Computed values

Neutral antisite Mg on the Cd sublattice (Mg_Cd) in trigonal CdMgS2 (No. 156) (36-atom cell, from the pure elements) was studied in PBE, where its formation enthalpy equals -1.61 eV.
A neutral vacancy on the Al sublattice (V_Al) (6-fold site) in trigonal Al3Pt2 (No. 164) (30-atom cell, Pt-rich) was studied in PBEsol, where its formation enthalpy equals 0.80 eV.
Within PBEsol, a neutral Ga interstitial in GaAlP2 (R3m) (28-atom cell, from the pure elements) is found to have a formation enthalpy of 3.32 eV.
Neutral antisite Li on the Ta sublattice (Li_Ta) in rhombohedral Li2NbO6Ta (No. 146) (40-atom cell, from the pure elements) was studied in PBE (remark: doubtful: it includes the strain energy of another functional's geometry), where its formation enthalpy equals 12.61 eV.
A neutral O vacancy (site 3 of 4) in SnGeSi2O8 (Imm2) (36-atom cell, from the pure elements) was studied in r2SCAN, where its formation enthalpy equals 5.21 eV.
Within PBE, the neutral O self-interstitial (O_i) in orthorhombic GeHf2O8Sn (No. 71) (36-atom cell, from the pure elements) (remark: doubtful: it includes the strain energy of another functional's geometry) is found to have a formation enthalpy of 1.83 eV.
Within rSCAN, a neutral P vacancy in GaP (R-3m) (28-atom cell, P-rich) (remark: doubtful: it includes the strain energy of another functional's geometry) is found to have a formation enthalpy of 2.97 eV.
Within LDA, a neutral vacancy on the Se sublattice (V_Se) (site 2 of 4) in trigonal Se4SnTi (No. 156) (24-atom cell, from the pure elements) (remark: doubtful: it includes the strain energy of another functional's geometry) is found to have a formation enthalpy of 1.21 eV.
Within r2SCAN, a neutral Cu interstitial in SiGe (P-3m1) (36-atom cell, Si-rich) (remark: doubtful: it includes the strain energy of another functional's geometry) is found to have a formation enthalpy of 1.43 eV.
Within PET-OMat-S (machine-learned potential), the neutral Fe self-interstitial (Fe_i) in tetragonal iron telluride (32-atom cell, Te-rich) (remark: doubtful: it includes the strain energy of another functional's geometry) is found to have a formation enthalpy of 0.73 eV.
A neutral vacancy on the Mg sublattice (V_Mg) in monoclinic Cd2MgS2Se (No. 8) (under -2.4% of biaxial strain in the (11-20) plane (on the ordered crystal's own axes), 24-atom cell, from the pure elements) was studied in PBE+D3 (remark: doubtful: it includes the strain energy of another functional's geometry), where its formation enthalpy equals 5.49 eV.
A neutral O vacancy (next to 1 Mg and 1 Nb) in Ba3MgNb2O9 (P-3m1) (30-atom cell, from the pure elements) was studied in SevenNet-l3i5 (machine-learned potential), where its formation enthalpy equals 5.26 eV.
A neutral vacancy on the Si sublattice (V_Si) (site 8 of 8) in monoclinic GeSi2 (No. 8) (36-atom cell, Ge-rich) was studied in PBEsol (remark: doubtful), where its formation enthalpy equals 2.73 eV.
The neutral O self-interstitial (O_i) in rhombohedral AlInO3 (No. 161) (40-atom cell, from the pure elements) was studied in MACE-MPA-0+D3(BJ) (machine-learned potential), where its formation enthalpy equals 2.43 eV.
Within PBEsol, a neutral Mg-on-Zn antisite (site 2 of 4) in Mg3Zn5O8 (Cm) (32-atom cell, from the pure elements) (remark: doubtful: it includes the strain energy of another functional's geometry) is found to have a formation enthalpy of -2.26 eV.
Within PW91, the neutral Ge self-interstitial (Ge_i) in α-germanium telluride (under -1.6% of biaxial strain in the (0001) plane, 32-atom cell, Te-rich) (remark: doubtful: it includes the strain energy of another functional's geometry) is found to have a formation enthalpy of 3.33 eV.
Neutral antisite Cd on the Cu sublattice (Cd_Cu) in tetragonal CdCu2S4Ti (No. 121) (32-atom cell, from the pure elements) was studied in r2SCAN (remark: doubtful: it includes the strain energy of another functional's geometry), where its formation enthalpy equals 0.52 eV.
Within revTPSS, neutral antisite Y on the La sublattice (Y_La) in rhombohedral Al2LaO6Y (No. 155) (40-atom cell, from the pure elements) (remark: doubtful: it includes the strain energy of another functional's geometry) is found to have a formation enthalpy of -0.07 eV.
Neutral O in an interstitial position (O_i) in NaCl-type zirconium monoarsenide (32-atom cell, Zr-rich) was studied in LDA (remark: doubtful: it includes the strain energy of another functional's geometry), where its formation enthalpy equals -2.67 eV.
Within revPBE+D3(BJ), a neutral vacancy on the O sublattice (V_O) (site 3 of 3) in orthorhombic silica (No. 20) (36-atom cell, Si-rich) (remark: doubtful: it includes the strain energy of another functional's geometry) is found to have a formation enthalpy of 0.94 eV.
Within PBEsol, neutral H in an interstitial position (H_i) in ordered inverse spinel zinc orthotitanate (28-atom cell, from the pure elements) is found to have a formation enthalpy of 1.06 eV.
Within LAK, a neutral N vacancy (site 1 of 2) in beta-Si3N4 (P63/m) (28-atom cell, N-rich) (remark: doubtful: it includes the strain energy of another functional's geometry) is found to have a formation enthalpy of 6.56 eV.
Within SCAN, a neutral vacancy on the P sublattice (V_P) (site 2 of 4) in monoclinic AsIn5P4 (No. 8) (30-atom cell, from the pure elements) (remark: doubtful: it includes the strain energy of another functional's geometry) is found to have a formation enthalpy of 2.89 eV.
Within PBEsol, a neutral vacancy on the Se sublattice (V_Se) in tetragonal Pb2SeTe (No. 99) (32-atom cell, from the pure elements) is found to have a formation enthalpy of 2.14 eV.